First-principles data

According to HSE, monoclinic Mg₂Zn₅O₇ (Cc) has a calculated band gap of 3.15 eV.

At the HSE level, tetragonal Ca(BF₄)₂ (I4₁/acd) shows a calculated least direct gap of 10.76 eV.

At the HSE level, monoclinic BaTe₃O₉ (P2₁/m) shows a volume of 14.6 Å³/atom.

According to r²SCAN, monoclinic Mg₅Cd₃Hf₄O₁₆ (C2) has a net magnetic moment of 0.00 μB/atom.

At the evGW0 level, InAl3P4 (Pmn21) shows a calculated band gap of 2.80 eV.

At the HSE06+D3 level, tetragonal AgI (I4/mmm) shows a net magnetic moment of 0.00 μB/atom.

According to r2SCAN+rVV10, orthorhombic MoTe₂O₇ (Pmn2₁) has an exfoliation energy of 36.7 meV/Å².

At the r²SCAN level, orthorhombic ThTeS (Pnma) (elements: S and Te) shows an energy of the cheapest swap of S and Te of 1.29 eV.

At the r2SCAN+rVV10, against HSE06's band edges level, an As_Se center in monoclinic Li₄In₆Se₁₁ (C2) shows a defect's donor level, below the conduction-band bottom of 1.07 eV, a defect's acceptor level, above the valence-band top of 1.58 eV, a defect's deepest level, from the nearer band edge of 0.98 eV, a peak energy of the acceptor's emission of 1.22 eV and a defect's classical barrier to capture of 1.03 eV.

At the r²SCAN level, NaSr4GdYAl(BO3)6 (P1) shows a bulk modulus of 90 GPa.

According to r²SCAN, tetragonal Re₅Fe₂Al₃Sb₂ (I4mm) has a formation energy of -0.05 eV/atom.

According to r2SCAN+rVV10, trigonal GaAlSeS₂ (P3̄m1) has a net magnetic moment of 0.00 μB/atom.

According to r2SCAN+U, monoclinic CrNbMo₂O₁₀ (P2₁/m) has a volume of 12.7 Å³/atom.

At the r²SCAN level, tetragonal SrFeSi (P4/nmm) (without spin polarization) shows a formation energy of -0.20 eV/atom.

At the r²SCAN level, the (101) surface of PdAl16Ti7O40 (Pmm2) (remark: may be polar) shows a surface energy of 1.05 J/m2.

At the r²SCAN level, hexagonal La₄Cu₃Si₃I (P6̄m2) shows a bulk modulus of 67 GPa.